{"formula": "BeGeS2Cl2", "sg": "I-42d", "xc": "DFT (r2SCAN)", "magnetization M [Bohr magnetons per atom]": 0.0}
{"formula": "NiVO3", "sg": "P-1", "xc": "r2SCAN+U", "magnetization M [Bohr magnetons per atom]": 0.0}
{"formula": "H6 Ho2 Tc1", "sg": "Fm3̄m, no. 225", "xc": "DFT (r2SCAN)", "remark": "4f moments left out", "magnetization M [Bohr magnetons per atom]": 0.0}
{"formula": "N4 Nb1 Ti4", "sg": "I4/m, no. 87", "xc": "DFT (r2SCAN)", "magnetization M [Bohr magnetons per atom]": 0.0}
{"formula": "Ca2 Hf7 O16", "sg": "R3̄, no. 148", "xc": "DFT (r2SCAN)", "magnetization M [Bohr magnetons per atom]": 0.0}
{"formula": "Au3 Ca1 Cu2", "sg": "P6/mmm, no. 191", "xc": "DFT (PBEsol)", "magnetization M [Bohr magnetons per atom]": 0.0}
{"formula": "Zn2Sn3Te5", "sg": "R3m", "xc": "HSE06+D3", "magnetization M [Bohr magnetons per atom]": 0.0}
{"formula": "LiMg4Pd4GeSb3", "sg": "Pmm2", "xc": "r2SCAN+rVV10", "magnetization M [Bohr magnetons per atom]": 0.0}